According to hybrid DFT (HSE06), Si_Ti in a stack of (010)-oriented m-HfO2 between (001)-oriented TiN electrodes with an O excess of 3.7 nm⁻² (interface 1, first electrode layer from the oxide, 5 nitrogen and 1 oxygen neighbours, N = 9.4×10¹³ cm⁻²) (remark: one site in one model; a hybrid's energy for a metal is a doubtful reference; not checked against measurements) has an energy of formation with respect to silicon and hexagonal close-packed titanium, evaluated at the electrode Fermi level of 3.12 eV.

At the hybrid DFT (HSE06) level, an O vacancy in a stack of amorphous Al2O3 between Mo(110) electrodes (7.4 Å from the electrode's outer plane at interface 1, in the amorphous Al2O3, at a site bonded to 3 Al, 8.9×10¹³ per cm²) (remark: one site in one model; includes a wider rearrangement of the stack; a lone defect's would differ; not checked against measurements) shows a formation energy at the metal gate Fermi level, chemical potential from O2 molecules of 5.77 eV, a reaction energy for O scavenging from this site by the electrode, interstitial incorporation in its interior (negative = exothermic) of 5.36 eV and an energy cost of taking O from this site to the nearer interface (negative = energy gain) of 1.61 eV.

At the DFT (r2SCAN) level, an O vacancy in an W(110)-electrode stack of (010) m-HfO2 holding 5.6 more O per nm² (in monoclinic HfO2, 4.6 Å from the outermost electrode layer at interface 2, site with 3 Hf nearest neighbours, areal density 9.4×10¹³ cm⁻²) (remark: one site in one model; not checked against measurements) shows a formation energy at the metal gate Fermi level, chemical potential from O2 molecules of 6.39 eV, a reaction energy for O scavenging from this site by the electrode, interstitial incorporation in its interior (negative = exothermic) of 6.55 eV and an energy cost of taking O from this site to the nearer interface (negative = energy gain) of 2.52 eV.

According to LAK, La on Ru's site in a stack of amorphous HfO2 between Ru(0001) electrodes (interface 1, 1.0 Å from the electrode's outermost plane, site bonded to 1 Hf and 9 Ru, 10.5×10¹³ /cm²) (remark: one site in one model; the defect moves or rebonds away from this site; far spins add noise; not checked against measurements) has an energy of formation with respect to double hexagonal close-packed lanthanum and hexagonal close-packed ruthenium, with the Fermi level set by the electrode of 0.57 eV.

At the DFT (PBEsol) level, Cl_N in a stack of (010)-oriented m-ZrO2 between (001)-oriented TiN electrodes with an O excess of 5.5 nm⁻² (electrode plane in contact with the oxide, interface 1, first shell of 5 Ti, defect coverage 9.2×10¹³ cm⁻²) (remark: one site in one model; includes a wider rearrangement of the stack; not checked against measurements) shows a formation energy with the electron reservoir at the electrode Fermi level and Cl2 and N2 molecules as the atomic reservoirs of 0.71 eV.

According to DFT (r2SCAN), H on O's site in a stack of amorphous SiO2 between Mo(110) electrodes with 1.8 more O per nm² (1.1 Å from the electrode's outer plane at interface 1, at a site bonded to 2 Mo + 1 Si, 8.9×10¹³ per cm²) (remark: one site in one model; the defect moves or rebonds away from this site; includes a wider rearrangement of the stack; not checked against measurements) has a formation energy with the electron reservoir at the electrode Fermi level and H2 and O2 molecules as the atomic reservoirs of 3.71 eV.

At the DFT (r2SCAN) level, interstitial O in a stack of monoclinic HfO2(010) between Mo(110) electrodes with 5.6 more O per nm² (separation of 1.5 Å from the electrode's top atomic plane facing interface 2, areal concentration 9.4×10¹³ cm⁻²) (remark: one site in one model; not checked against measurements) shows a formation energy at the metal gate Fermi level, chemical potential from O2 molecules of -3.98 eV.

At the hybrid DFT (HSE06) level, an nitrogen vacancy in an O-rich TaN(001)/a-HfO2/TaN(001) stack (4.8 additional O per nm²) (interface 1, first electrode layer from the oxide, 1 hafnium and 5 tantalum neighbours, N = 8.0×10¹³ cm⁻²) (remark: one site in one model; includes a wider rearrangement of the stack; not checked against measurements) shows a formation energy at the metal gate Fermi level, chemical potential from N2 molecules of 2.08 eV.